Calculated properties

Within r2SCAN meta-GGA, P substituting for O in SrBi2O6 (P-31m) (1 in 18) is found to have a doped-site bond distance d_avg, averaged over the 2 nearest neighbours of 2.151 Å and a relative change in volume per atom of 6.419 %.
Within r2SCAN meta-GGA, Te incorporated on the P sublattice (Te_P) (4-fold site) in lithium monophosphide (P21/c) (1 in 32) (remark: doubtful: the result may have an error that comes from the set-up or the analysis) is found to have a doped-site bond distance d_avg, averaged over the 2 nearest neighbours of 2.584 Å.
Cl substituting for O (2-fold site) in Ni2V2O7 (C2/m) (1 in 21) was studied in r2SCAN meta-GGA (remark: doubtful: the cells may differ in a second way, such as a distortion that only some of them made, so their differences needn't come from the stated change), where its doped-site bond distance d_avg, averaged over the 2 nearest neighbours equals 2.467 Å.
F substituting for O (site 7 of 8) in SiO2 (P1) (1 in 16) was studied in DFT (PBEsol) (remark: doubtful), where its doped-site bond distance d_avg, averaged over the 2 nearest neighbours equals 2.095 Å and its relative change in volume per atom equals -0.104 %.
Cl incorporated on the Se sublattice (Cl_Se) (next to 1 Ge and 1 Sb) in GeSb3Se6 (P1) (1 in 18) was studied in rVV10 (remark: doubtful: the cells may differ in a second way, such as a distortion that only some of them made, so their differences needn't come from the stated change), where its doped-site bond distance d_avg, averaged over the 2 nearest neighbours equals 2.869 Å and its relative change in volume per atom equals -2.946 %.
S substituting for O in cubic CaSiO3 perovskite (Pm-3m) (1 in 24) was studied in HSE06 hybrid DFT, where its doped-site bond distance d_avg, averaged over the 2 nearest neighbours equals 2.095 Å and its relative change in volume per atom equals 4.628 %.
Be incorporated on the Cu sublattice (Be_Cu) in cuprite dicopper oxide (12.5% Be) was studied in r2SCAN meta-GGA, where its doped-site bond distance d_avg, averaged over the 2 nearest neighbours equals 1.539 Å and its relative change in volume per atom equals -7.500 %.
Within rev-vdW-DF2, Pb incorporated on the Si sublattice (Pb_Si) in SiSTe (P-1) (1 in 12) is found to have a doped-site bond distance d_avg, averaged over the 2 nearest neighbours of 2.791 Å and a relative change in volume per atom of 1.631 %.
Within r2SCAN meta-GGA, N incorporated on the As sublattice (N_As) (next to 2 B) in GaIn2BAs4 (Pmm2) (1 in 16) is found to have a doped-site bond distance d_avg, averaged over the 2 nearest neighbours of 1.352 Å and a relative change in volume per atom of 0.938 %.
Within r2SCAN meta-GGA, In incorporated on the Hg sublattice (In_Hg) in HgLiCsSe2 (Cmme) (1 in 6) is found to have a doped-site bond distance d_avg, averaged over the 2 nearest neighbours of 2.559 Å and a relative change in volume per atom of 2.323 %.
Within HSE06 hybrid DFT, F incorporated on the O sublattice (F_O) (site 3 of 7) in GeSi4O10 (Cm) (1 in 20) is found to have a doped-site bond distance d_avg, averaged over the 2 nearest neighbours of 1.783 Å and a relative change in volume per atom of -1.220 %.
Within r2SCAN meta-GGA, H incorporated on the O sublattice (H_O) (site 2 of 2) in Sn2BaO3 (C2/c) (1 in 18) (remark: doubtful: a label or description may not fit the structure that was computed) is found to have a doped-site bond distance d_avg, averaged over the 2 nearest neighbours of 2.264 Å.